Computed values

At the r²SCAN level, Ta2Nb2Pd in Fmmm shows a reflectance (λ = 450 nm) of 53 %, a reflectance (λ = 550 nm) of 59 %, a reflectance (λ = 633 nm) of 63 % and a reflectance (λ = 650 nm) of 63 %.
At the r²SCAN level, Y₂Pt₂Al in Immm, orthorhombic shows a reflectance (λ = 450 nm) of 39 %, a reflectance (λ = 550 nm) of 55 %, a reflectance (λ = 633 nm) of 60 % and a reflectance (λ = 650 nm) of 61 %.
According to r²SCAN, Ta₃Mo₇ in C2/m, monoclinic has a reflectance (λ = 450 nm) of 59 %, a reflectance (λ = 550 nm) of 57 %, a reflectance (λ = 633 nm) of 58 % and a reflectance (λ = 650 nm) of 59 %.
At the r²SCAN level, LaMg₆Cu₂ in P4/mmm, tetragonal shows a reflectance (λ = 450 nm) of 77 %, a reflectance (λ = 550 nm) of 79 %, a reflectance (λ = 633 nm) of 76 % and a reflectance (λ = 650 nm) of 76 %.
At the r²SCAN level, Zr₄MnIr₃ in I4/mmm, tetragonal shows a reflectance (λ = 450 nm) of 44 %, a reflectance (λ = 550 nm) of 53 %, a reflectance (λ = 633 nm) of 59 % and a reflectance (λ = 650 nm) of 60 %.
At the r²SCAN level, Ti5Nb2 in C2/c shows a reflectance (λ = 450 nm) of 58 %, a reflectance (λ = 550 nm) of 59 %, a reflectance (λ = 633 nm) of 60 % and a reflectance (λ = 650 nm) of 60 %.
According to r²SCAN, Ba₂BiCuO₆ in I4/mmm, tetragonal has a reflectance (λ = 450 nm) of 17 %, a reflectance (λ = 550 nm) of 27 %, a reflectance (λ = 633 nm) of 34 % and a reflectance (λ = 650 nm) of 35 %.
According to r²SCAN, LaAu in Cmcm, orthorhombic has a reflectance (λ = 450 nm) of 44 %, a reflectance (λ = 550 nm) of 61 %, a reflectance (λ = 633 nm) of 65 % and a reflectance (λ = 650 nm) of 65 %.
At the r²SCAN level, La₂Ni₃AgAs₄ in P4̄m2, tetragonal shows a reflectance (λ = 450 nm) of 42 %, a reflectance (λ = 550 nm) of 47 %, a reflectance (λ = 633 nm) of 45 % and a reflectance (λ = 650 nm) of 45 %.
At the r²SCAN level, PdCuSb₂ in P3̄m1, trigonal shows a reflectance (λ = 450 nm) of 68 %, a reflectance (λ = 550 nm) of 75 %, a reflectance (λ = 633 nm) of 77 % and a reflectance (λ = 650 nm) of 77 %.
At the r²SCAN level, Ti₄AlAsN₂ in P6̄m2, hexagonal shows a reflectance (λ = 450 nm) of 54 %, a reflectance (λ = 550 nm) of 54 %, a reflectance (λ = 633 nm) of 52 % and a reflectance (λ = 650 nm) of 52 %.
According to r²SCAN, Zr10WSb5 in I422 has a reflectance (λ = 450 nm) of 46 %, a reflectance (λ = 550 nm) of 50 %, a reflectance (λ = 633 nm) of 52 % and a reflectance (λ = 650 nm) of 52 %.
At the r²SCAN level, Ca₂Ni₄PdAs₃ in P4̄m2, tetragonal shows a reflectance (λ = 450 nm) of 48 %, a reflectance (λ = 550 nm) of 52 %, a reflectance (λ = 633 nm) of 56 % and a reflectance (λ = 650 nm) of 56 %.
At the r²SCAN level, CaYAg6 in C2/m shows a reflectance (λ = 450 nm) of 57 %, a reflectance (λ = 550 nm) of 58 %, a reflectance (λ = 633 nm) of 63 % and a reflectance (λ = 650 nm) of 65 %.
According to r2SCAN+rVV10, Ba₂CuAl in R3m, rhombohedral has a reflectance (λ = 450 nm) of 46 %, a reflectance (λ = 550 nm) of 63 %, a reflectance (λ = 633 nm) of 65 % and a reflectance (λ = 650 nm) of 65 %.
At the r²SCAN level, TmAuGe in P6₃mc, hexagonal shows a reflectance (λ = 450 nm) of 61 %, a reflectance (λ = 550 nm) of 57 %, a reflectance (λ = 633 nm) of 53 % and a reflectance (λ = 650 nm) of 52 %.
According to r²SCAN, Ba₂Sr₂Mg₃ in R3̄m, rhombohedral has a reflectance (λ = 450 nm) of 47 %, a reflectance (λ = 550 nm) of 50 %, a reflectance (λ = 633 nm) of 52 % and a reflectance (λ = 650 nm) of 52 %.
According to r²SCAN, YMgPd2As2 in P63/mmc has a reflectance (λ = 450 nm) of 38 %, a reflectance (λ = 550 nm) of 36 %, a reflectance (λ = 633 nm) of 35 % and a reflectance (λ = 650 nm) of 35 %.
According to r²SCAN, Ni₃PdGe₄ in Pm, monoclinic has a reflectance (λ = 450 nm) of 50 %, a reflectance (λ = 550 nm) of 55 %, a reflectance (λ = 633 nm) of 56 % and a reflectance (λ = 650 nm) of 56 %.
At the r²SCAN level, Sr3Pt8Ag in R3m shows a reflectance (λ = 450 nm) of 51 %, a reflectance (λ = 550 nm) of 58 %, a reflectance (λ = 633 nm) of 63 % and a reflectance (λ = 650 nm) of 64 %.
According to r²SCAN, Ni₂Be₄Si in P6₃mc, hexagonal has a reflectance (λ = 450 nm) of 51 %, a reflectance (λ = 550 nm) of 56 %, a reflectance (λ = 633 nm) of 57 % and a reflectance (λ = 650 nm) of 57 %.
At the r²SCAN level, LaIrBN in P4/nmm, tetragonal shows a reflectance (λ = 450 nm) of 38 %, a reflectance (λ = 550 nm) of 38 %, a reflectance (λ = 633 nm) of 38 % and a reflectance (λ = 650 nm) of 39 %.
According to r²SCAN, La₂Pd₃P₄ in P4̄m2, tetragonal has a reflectance (λ = 450 nm) of 43 %, a reflectance (λ = 550 nm) of 40 %, a reflectance (λ = 633 nm) of 37 % and a reflectance (λ = 650 nm) of 37 %.
According to r2SCAN+rVV10, Sn₆PTe₃S₂ in C2/m, monoclinic has a reflectance (λ = 450 nm) of 67 %, a reflectance (λ = 550 nm) of 68 %, a reflectance (λ = 633 nm) of 69 % and a reflectance (λ = 650 nm) of 68 %.
According to r²SCAN, LaMgGa₃ in I4̄m2, tetragonal has a reflectance (λ = 450 nm) of 59 %, a reflectance (λ = 550 nm) of 57 %, a reflectance (λ = 633 nm) of 56 % and a reflectance (λ = 650 nm) of 56 %.
At the r²SCAN level, Ca₂CoGa₄Ge₂ in I4/mmm, tetragonal shows a reflectance (λ = 450 nm) of 44 %, a reflectance (λ = 550 nm) of 51 %, a reflectance (λ = 633 nm) of 52 % and a reflectance (λ = 650 nm) of 51 %.
According to r²SCAN, Sc2Pt4InSi in Amm2 has a reflectance (λ = 450 nm) of 42 %, a reflectance (λ = 550 nm) of 48 %, a reflectance (λ = 633 nm) of 49 % and a reflectance (λ = 650 nm) of 49 %.
At the r²SCAN level, ReFeP in Pnma, orthorhombic shows a reflectance (λ = 450 nm) of 53 %, a reflectance (λ = 550 nm) of 58 %, a reflectance (λ = 633 nm) of 61 % and a reflectance (λ = 650 nm) of 61 %.
According to r²SCAN, CaIrSi2 in Cmcm has a reflectance (λ = 450 nm) of 41 %, a reflectance (λ = 550 nm) of 45 %, a reflectance (λ = 633 nm) of 46 % and a reflectance (λ = 650 nm) of 46 %.
According to r²SCAN, YSc₂Ag₃ in P4/mmm, tetragonal has a reflectance (λ = 450 nm) of 37 %, a reflectance (λ = 550 nm) of 37 %, a reflectance (λ = 633 nm) of 47 % and a reflectance (λ = 650 nm) of 49 %.
At the r²SCAN level, La3Ir2Si4 in C2/m shows a reflectance (λ = 450 nm) of 46 %, a reflectance (λ = 550 nm) of 42 %, a reflectance (λ = 633 nm) of 45 % and a reflectance (λ = 650 nm) of 47 %.
At the r²SCAN level, Sr₃Ca₂Pt₂ in C2/m, monoclinic shows a reflectance (λ = 450 nm) of 38 %, a reflectance (λ = 550 nm) of 61 %, a reflectance (λ = 633 nm) of 63 % and a reflectance (λ = 650 nm) of 63 %.